Calculated properties

Within r2SCAN+rVV10, amorphous S-P-Sb (13 at.% P and 8 at.% Sb, balance S) (remark: a learned potential made the glass) is found to have a c_v (harmonic, 100 K) of 0.321 kJ/(kg K), a c_v (harmonic, 150 K) of 0.416 kJ/(kg K), a c_v (harmonic, 200 K) of 0.479 kJ/(kg K), a c_v (harmonic, 250 K) of 0.522 kJ/(kg K), a c_v (harmonic, 300 K) of 0.550 kJ/(kg K) and a c_v (harmonic, 400 K) of 0.584 kJ/(kg K).
Within r2SCAN meta-GGA, amorphous Zr-Cu-Ni-Ta (20 at.% Cu, 16 at.% Ni and 11 at.% Ta, balance Zr) (remark: a learned potential made the glass) is found to have a c_v (harmonic, 500 K) of 0.272 kJ/(kg K) and a c_v (harmonic, 600 K) of 0.273 kJ/(kg K).
amorphous Ti58Mo24Si12W6 was studied in r2SCAN meta-GGA (remark: a learned potential made the glass), where its c_v (harmonic, 500 K) equals 0.371 kJ/(kg K) and its c_v (harmonic, 600 K) equals 0.374 kJ/(kg K).
Within r2SCAN+rVV10, amorphous Te-Ge-Sn-Si (13 at.% Ge, 13 at.% Sn and 11 at.% Si, balance Te) (remark: a learned potential made the glass) is found to have a c_v (harmonic, 100 K) of 0.177 kJ/(kg K), a c_v (harmonic, 150 K) of 0.200 kJ/(kg K), a c_v (harmonic, 200 K) of 0.211 kJ/(kg K), a c_v (harmonic, 250 K) of 0.217 kJ/(kg K), a c_v (harmonic, 300 K) of 0.221 kJ/(kg K) and a c_v (harmonic, 400 K) of 0.225 kJ/(kg K).
Within r2SCAN meta-GGA, amorphous Co44Fe38Ta11Zr7 (remark: a learned potential made the glass; some cells are partly ordered) is found to have a c_v (harmonic, 500 K) of 0.329 kJ/(kg K) and a c_v (harmonic, 600 K) of 0.332 kJ/(kg K).
amorphous Te-As-Se (37 at.% As and 23 at.% Se, balance Te) was studied in r2SCAN+rVV10 (remark: a learned potential made the glass), where its c_v (harmonic, 100 K) equals 0.195 kJ/(kg K), its c_v (harmonic, 150 K) equals 0.224 kJ/(kg K), its c_v (harmonic, 200 K) equals 0.237 kJ/(kg K), its c_v (harmonic, 250 K) equals 0.244 kJ/(kg K), its c_v (harmonic, 300 K) equals 0.248 kJ/(kg K) and its c_v (harmonic, 400 K) equals 0.252 kJ/(kg K).
Within r2SCAN+rVV10, amorphous Si62H22B16 at 1.981 g/cm³ (remark: a learned potential made the glass) is found to have a c_v (harmonic, 100 K) of 0.326 kJ/(kg K), a c_v (harmonic, 150 K) of 0.516 kJ/(kg K), a c_v (harmonic, 200 K) of 0.667 kJ/(kg K), a c_v (harmonic, 250 K) of 0.781 kJ/(kg K), a c_v (harmonic, 300 K) of 0.867 kJ/(kg K) and a c_v (harmonic, 400 K) of 0.980 kJ/(kg K).
Within r2SCAN meta-GGA, amorphous Fe-Zr-B-C (15 at.% Zr, 11 at.% B and 9 at.% C, balance Fe) (remark: a learned potential made the glass) is found to have a c_v (harmonic, 100 K) of 0.224 kJ/(kg K), a c_v (harmonic, 150 K) of 0.310 kJ/(kg K), a c_v (harmonic, 200 K) of 0.362 kJ/(kg K), a c_v (harmonic, 250 K) of 0.395 kJ/(kg K), a c_v (harmonic, 300 K) of 0.416 kJ/(kg K) and a c_v (harmonic, 400 K) of 0.441 kJ/(kg K).
amorphous As25Ge24Te51 was studied in r2SCAN+rVV10 (remark: a learned potential made the glass), where its c_v (harmonic, 100 K) equals 0.186 kJ/(kg K), its c_v (harmonic, 150 K) equals 0.214 kJ/(kg K), its c_v (harmonic, 200 K) equals 0.227 kJ/(kg K), its c_v (harmonic, 250 K) equals 0.234 kJ/(kg K), its c_v (harmonic, 300 K) equals 0.237 kJ/(kg K) and its c_v (harmonic, 400 K) equals 0.241 kJ/(kg K).
amorphous Si20.1B17.1O56.5N6.3 was studied in r2SCAN+rVV10 (remark: a learned potential made the glass), where its c_v (harmonic, 500 K) equals 1.07 kJ/(kg K) and its c_v (harmonic, 600 K) equals 1.15 kJ/(kg K).
amorphous Fe85B5Co5P5 was studied in r2SCAN meta-GGA (remark: a learned potential made the glass; some cells are partly ordered), where its c_v (harmonic, 500 K) equals 0.454 kJ/(kg K) and its c_v (harmonic, 600 K) equals 0.459 kJ/(kg K).
Within r2SCAN+rVV10, amorphous C:H (28 at.% H, 2.044 g/cc) (remark: a learned potential made the glass) is found to have a c_v (harmonic, 100 K) of 0.177 kJ/(kg K), a c_v (harmonic, 150 K) of 0.342 kJ/(kg K), a c_v (harmonic, 200 K) of 0.521 kJ/(kg K), a c_v (harmonic, 250 K) of 0.705 kJ/(kg K), a c_v (harmonic, 300 K) of 0.888 kJ/(kg K) and a c_v (harmonic, 400 K) of 1.22 kJ/(kg K).
amorphous lithium silicon boron aluminum oxide (Li0.35Si0.3B0.27Al0.08O1.3) was studied in r2SCAN+rVV10 (remark: a learned potential made the glass), where its c_v (harmonic, 100 K) equals 0.339 kJ/(kg K), its c_v (harmonic, 150 K) equals 0.535 kJ/(kg K), its c_v (harmonic, 200 K) equals 0.699 kJ/(kg K), its c_v (harmonic, 250 K) equals 0.835 kJ/(kg K), its c_v (harmonic, 300 K) equals 0.947 kJ/(kg K) and its c_v (harmonic, 400 K) equals 1.12 kJ/(kg K).
amorphous B-Si-H-O (22 at.% Si, 14 at.% H and 8 at.% O, balance B, 1.694 g/cc) was studied in r2SCAN+rVV10 (remark: a learned potential made the glass), where its c_v (harmonic, 100 K) equals 0.283 kJ/(kg K), its c_v (harmonic, 150 K) equals 0.487 kJ/(kg K), its c_v (harmonic, 200 K) equals 0.683 kJ/(kg K), its c_v (harmonic, 250 K) equals 0.858 kJ/(kg K), its c_v (harmonic, 300 K) equals 1.01 kJ/(kg K) and its c_v (harmonic, 400 K) equals 1.23 kJ/(kg K).
amorphous Zr4Ti was studied in r2SCAN meta-GGA (remark: a learned potential made the glass), where its c_v (harmonic, 100 K) equals 0.218 kJ/(kg K), its c_v (harmonic, 150 K) equals 0.259 kJ/(kg K), its c_v (harmonic, 200 K) equals 0.276 kJ/(kg K), its c_v (harmonic, 250 K) equals 0.285 kJ/(kg K), its c_v (harmonic, 300 K) equals 0.290 kJ/(kg K) and its c_v (harmonic, 400 K) equals 0.295 kJ/(kg K).
Within r2SCAN+rVV10, amorphous Zn66Ga17Ge17 oxide (remark: a learned potential made the glass) is found to have a c_v (harmonic, 500 K) of 0.578 kJ/(kg K) and a c_v (harmonic, 600 K) of 0.596 kJ/(kg K).